Calculated properties

crystal  space group  functional  mass that the first step gives off as Br [%]
Br6 Mg1 Zr2  P3̄m1  r2SCAN+rVV10  23.3
Bi1 Br5 Sr4  Immm  r2SCAN+rVV10  38.9
Br6 Cl1 Hf2  C2/m  r2SCAN+rVV10  18.3